Calculated properties

| Formula | Symmetry | Theory | Result |
|---|---|---|---|
| Sr₂GaSnSe₅ | Cmc2₁, #36 | r²SCAN+rVV10 | field gradient Vzz (Ga) -3.63 ×10²¹ V/m²; field gradient's asymmetry (Ga) 0.55; quadrupole coupling size (Ga) 15.0 MHz; highest NQR line (Ga) 7.89 MHz; field gradient Vzz (Sn) -3.96 ×10²¹ V/m²; field gradient's asymmetry (Sn) 0.40 |
| Y5GaS9 | P-1 | r²SCAN+rVV10 | field gradient Vzz (Ga) -2.98 ×10²¹ V/m²; field gradient's asymmetry (Ga) 0.12; quadrupole coupling size (Ga) 12.3 MHz; highest NQR line (Ga) 6.17 MHz |
| TaMnCo₄ | F4̄3m, #216 | r2SCAN | field gradient Vzz (Ta) 0.00 ×10²¹ V/m²; field gradient Vzz (Mn) 0.00 ×10²¹ V/m²; field gradient Vzz (Co) -5.53 ×10²¹ V/m²; field gradient's asymmetry (Co) 0.00; quadrupole coupling size (Co) 56.2 MHz; highest NQR line (Co) 12.0 MHz |
| Ba₂MnGaTe₅ | Cmc2₁, #36 | r²SCAN+rVV10 | field gradient Vzz (Mn) 1.94 ×10²¹ V/m²; field gradient's asymmetry (Mn) 0.75; quadrupole coupling size (Mn) 15.5 MHz; highest NQR line (Mn) 4.26 MHz; field gradient Vzz (Ga) 3.22 ×10²¹ V/m²; field gradient's asymmetry (Ga) 0.69 |
| K3Bi2InS6 | C2/m | r²SCAN+rVV10 | field gradient Vzz (Bi) 1.96 ×10²¹ V/m²; field gradient's asymmetry (Bi) 0.05; quadrupole coupling size (Bi) 20.0 MHz; highest NQR line (Bi) 3.33 MHz; field gradient Vzz (In) 1.28 ×10²¹ V/m²; field gradient's asymmetry (In) 0.19 |
| BaCu₂SnGe | P4/nmm, #129 | r2SCAN | field gradient Vzz (Ge) 1.79 ×10²¹ V/m²; field gradient's asymmetry (Ge) 0.00; quadrupole coupling size (Ge) 8.47 MHz; highest NQR line (Ge) 1.41 MHz |
| BaSrAl₄O₈ | Imm2, #44 | r2SCAN | field gradient Vzz (Ba) -11.1 ×10²¹ V/m²; field gradient's asymmetry (Ba) 0.36; quadrupole coupling size (Ba) 63.6 MHz; highest NQR line (Ba) 32.5 MHz; field gradient Vzz (Sr) 4.64 ×10²¹ V/m²; field gradient's asymmetry (Sr) 0.88 |
| Nb₄SnC₂S | P6̄m2, #187 | r2SCAN | field gradient Vzz (Sn) -27.0 ×10²¹ V/m²; field gradient's asymmetry (Sn) 0.00; field gradient Vzz (C) 0.40 ×10²¹ V/m²; field gradient's asymmetry (C) 0.00; field gradient Vzz (S) 3.05 ×10²¹ V/m²; field gradient's asymmetry (S) 0.00 |
| Nd₂CuGe₂O₈ | Cm, #8 | r²SCAN+U | field gradient Vzz (Cu) -12.9 ×10²¹ V/m²; field gradient's asymmetry (Cu) 0.18; quadrupole coupling size (Cu) 68.7 MHz; highest NQR line (Cu) 34.6 MHz |
| Na₃SmBr₆ | R3̄, #148 | r²SCAN+rVV10 | field gradient Vzz (Br) 8.13 ×10²¹ V/m²; field gradient's asymmetry (Br) 0.14; quadrupole coupling size (Br) 60.7 MHz; highest NQR line (Br) 30.4 MHz |
| LaMgMnGe₂ | I4̄m2, #119 | r2SCAN | field gradient Vzz (Ge) 10.4 ×10²¹ V/m²; field gradient's asymmetry (Ge) 0.07; quadrupole coupling size (Ge) 49.3 MHz; highest NQR line (Ge) 8.22 MHz |
| Zr₅Bi | P6̄2m, #189 | r2SCAN | field gradient Vzz (Bi) -22.3 ×10²¹ V/m²; field gradient's asymmetry (Bi) 0.00; quadrupole coupling size (Bi) 228 MHz; highest NQR line (Bi) 38.0 MHz |
| zirconium molybdate | C2/m, #12 | r²SCAN+rVV10 | field gradient Vzz (Zr) 3.79 ×10²¹ V/m²; field gradient's asymmetry (Zr) 0.10; quadrupole coupling size (Zr) 16.1 MHz; highest NQR line (Zr) 4.83 MHz; field gradient Vzz (Mo) 8.83 ×10²¹ V/m²; field gradient's asymmetry (Mo) 0.89 |
| IrPSe | Pca2₁, #29 | r2SCAN | field gradient Vzz (P) 10.3 ×10²¹ V/m²; field gradient's asymmetry (P) 0.03; field gradient Vzz (Se) 13.4 ×10²¹ V/m²; field gradient's asymmetry (Se) 0.08 |
| KMgVO4 | R-3 | r2SCAN | field gradient Vzz (K) -2.63 ×10²¹ V/m²; field gradient's asymmetry (K) 0.00; quadrupole coupling size (K) 3.83 MHz; highest NQR line (K) 1.92 MHz; field gradient Vzz (Mg) 0.016 ×10²¹ V/m²; field gradient's asymmetry (Mg) 0.00 |
| BaCaCuSi₃ | Fmmm, #69 | r2SCAN | field gradient Vzz (Ba) -4.17 ×10²¹ V/m²; field gradient's asymmetry (Ba) 0.93; quadrupole coupling size (Ba) 23.8 MHz; highest NQR line (Ba) 13.5 MHz; field gradient Vzz (Ca) -0.63 ×10²¹ V/m²; field gradient's asymmetry (Ca) 0.27 |
| K₂GeO₂S | C2/m, #12 | r2SCAN | field gradient Vzz (Ge) 11.8 ×10²¹ V/m²; field gradient's asymmetry (Ge) 0.85; quadrupole coupling size (Ge) 55.9 MHz; highest NQR line (Ge) 8.75 MHz; field gradient Vzz (S) 16.1 ×10²¹ V/m²; field gradient's asymmetry (S) 0.19 |
| CaRhBi₃ | Amm2, #38 | r²SCAN+rVV10 | field gradient Vzz (Ca) -1.08 ×10²¹ V/m²; field gradient's asymmetry (Ca) 0.55; quadrupole coupling size (Ca) 1.07 MHz; highest NQR line (Ca) 0.222 MHz; field gradient Vzz (Rh) -1.56 ×10²¹ V/m²; field gradient's asymmetry (Rh) 0.08 |
| Cs2CuNbS4 | Fddd | r²SCAN+rVV10 | field gradient Vzz (S) 3.85 ×10²¹ V/m²; field gradient's asymmetry (S) 0.45; quadrupole coupling size (S) 6.46 MHz; highest NQR line (S) 3.34 MHz |
| Sc₂MnAlC | P4/mmm, #123 | r2SCAN | field gradient Vzz (Sc) -8.66 ×10²¹ V/m²; field gradient's asymmetry (Sc) 0.16; quadrupole coupling size (Sc) 46.1 MHz; highest NQR line (Sc) 9.84 MHz; field gradient Vzz (Mn) -12.3 ×10²¹ V/m²; field gradient's asymmetry (Mn) 0.00 |
| C₈H₇NO₃S | P2₁/m, #11 | r²SCAN+rVV10 | field gradient Vzz (N) -9.57 ×10²¹ V/m²; field gradient's asymmetry (N) 0.17; quadrupole coupling size (N) 4.73 MHz; highest NQR line (N) 3.75 MHz; field gradient Vzz (S) 5.71 ×10²¹ V/m²; field gradient's asymmetry (S) 0.24 |
| CsCuBrCl | Cmcm, #63 | r²SCAN+rVV10 | field gradient Vzz (Cl) 11.4 ×10²¹ V/m²; field gradient's asymmetry (Cl) 0.14; quadrupole coupling size (Cl) 22.6 MHz; highest NQR line (Cl) 11.3 MHz |
| La₂FeZnN | P4/mmm, #123 | r2SCAN | field gradient Vzz (Zn) 0.30 ×10²¹ V/m²; field gradient's asymmetry (Zn) 0.00; quadrupole coupling size (Zn) 0.872 MHz; highest NQR line (Zn) 0.262 MHz; field gradient Vzz (N) -0.57 ×10²¹ V/m²; field gradient's asymmetry (N) 0.00 |
| CoIrSi | Pnma, #62 | r2SCAN | field gradient Vzz (Co) 2.92 ×10²¹ V/m²; field gradient's asymmetry (Co) 0.69; quadrupole coupling size (Co) 29.7 MHz; highest NQR line (Co) 6.04 MHz; field gradient Vzz (Si) 3.25 ×10²¹ V/m²; field gradient's asymmetry (Si) 0.04 |
| Ca3Pd8Ga | R3m | r2SCAN | field gradient Vzz (Ga) -4.63 ×10²¹ V/m²; field gradient's asymmetry (Ga) 0.00; quadrupole coupling size (Ga) 19.2 MHz; highest NQR line (Ga) 9.58 MHz |
| MnFe₂ | Cmcm, #63 | r2SCAN | field gradient Vzz (Mn) 2.36 ×10²¹ V/m²; field gradient's asymmetry (Mn) 0.47; quadrupole coupling size (Mn) 18.8 MHz; highest NQR line (Mn) 5.42 MHz |
| C₁₈H₃₂N₈O₂ | P1̄, #2 | r²SCAN+rVV10 | field gradient Vzz (O) -18.2 ×10²¹ V/m²; field gradient's asymmetry (O) 0.22; quadrupole coupling size (O) 11.3 MHz; highest NQR line (O) 3.36 MHz |
| Rb₂CaHgF₆ | Fm3̄m, #225 | r2SCAN | field gradient Vzz (Rb) 0.00 ×10²¹ V/m²; field gradient Vzz (Ca) 0.00 ×10²¹ V/m²; field gradient Vzz (Hg) 0.00 ×10²¹ V/m²; field gradient Vzz (F) 5.60 ×10²¹ V/m²; field gradient's asymmetry (F) 0.00 |
| MgCuAl | Imma, #74 | r2SCAN | field gradient Vzz (Mg) 0.34 ×10²¹ V/m²; field gradient's asymmetry (Mg) 0.92; quadrupole coupling size (Mg) 1.65 MHz; highest NQR line (Mg) 0.442 MHz; field gradient Vzz (Cu) -2.69 ×10²¹ V/m²; field gradient's asymmetry (Cu) 0.19 |
| Ti₄VB₆ | Cmmm, #65 | r2SCAN | field gradient Vzz (V) -3.55 ×10²¹ V/m²; field gradient's asymmetry (V) 0.80; quadrupole coupling size (V) 4.46 MHz; highest NQR line (V) 0.890 MHz |
| CrFeCoGe | Imm2, #44 | r2SCAN | field gradient Vzz (Co) 1.19 ×10²¹ V/m²; field gradient's asymmetry (Co) 0.26; quadrupole coupling size (Co) 12.1 MHz; highest NQR line (Co) 2.57 MHz; field gradient Vzz (Ge) -1.34 ×10²¹ V/m²; field gradient's asymmetry (Ge) 0.87 |
| Cu₄ZrTe₄ | I4̄2m, #121 | r²SCAN+rVV10 | field gradient Vzz (Zr) -1.15 ×10²¹ V/m²; field gradient's asymmetry (Zr) 0.00; quadrupole coupling size (Zr) 4.88 MHz; highest NQR line (Zr) 1.46 MHz; field gradient Vzz (Te) -8.88 ×10²¹ V/m²; field gradient's asymmetry (Te) 0.30 |